- clean AlN(0001) slab with Al adatoms in 2×2 periodicity, neutral Y atom on Al's site, lateral cell size 1.00 nm²: HSE06-D3(BJ)//r2SCAN+rVV10 (remark: r2SCAN+rVV10 missed its lab check; includes a rearrangement of the surface) segregation energy from the fifth atomic layer to an adatom's place (negative if favourable) -0.28 eV, segregation energy from the fifth atomic layer to the top atomic layer (a site that bears an adatom) (negative if favourable) -1.22 eV, segregation energy from the fifth atomic layer to the top atomic layer (a threefold site) (negative if favourable) -3.00 eV, segregation energy from the fifth atomic layer to the third atomic layer (negative if favourable) 0.07 eV
- bare InAs(111)B-(2×2), neutral Sb atom on As's site, lateral cell area of 1.92 nm²: r2SCAN+rVV10 (remark: this method missed its lab check) segregation energy from the fifth atomic layer to an adatom's place (negative if favourable) -0.43 eV, segregation energy from the fifth atomic layer to the top atomic layer (a site that bears an adatom) (negative if favourable) -0.11 eV, segregation energy from the fifth atomic layer to the top atomic layer (a threefold site) (negative if favourable) -0.23 eV, segregation energy from the fifth atomic layer to the third atomic layer (negative if favourable) -0.03 eV